First-principles data

r2SCAN+rVV10 run on organosilicate glass (SiCOH) with CH3/Si = 2/3 (Si27C18O45H54 model), reaction Si-O + HF → Si-F + H-O of one molecule with one Si-O bond, representative site, bond length 1.63 Å, first shell of attacked Si: 3 O + 1 C, first shell of leaving O: 2 Si at 148° to the bond, product-state value (remark: the glass is a bond-switching model) finished: distance between the attacked Si and the leaving O = 3.05 angstrom, d(Si–F) between the attacked atom and the F from the molecule = 1.60 angstrom, d(F_molecule–H_transferred) = 3.40 angstrom, separation between the departing oxygen and the hydrogen being transferred = 0.97 angstrom
r2SCAN+rVV10 run on amorphous SiO2 of low density, reaction Si-O + HF → Si-F + H-O of one molecule with one Si-O bond, at one 1.62 Å bond picked as typical, with the attacked Si bonded to 4 O, and the leaving O to 2 Si at an angle of 129° to the bond, with the molecule beside it, before it reacts (remark: the glass is a bond-switching model) finished: distance between the attacked Si and the leaving O = 1.62 angstrom, d(Si–F) between the attacked atom and the F from the molecule = 3.91 angstrom, d(F_molecule–H_transferred) = 0.94 angstrom, separation between the departing oxygen and the hydrogen being transferred = 3.46 angstrom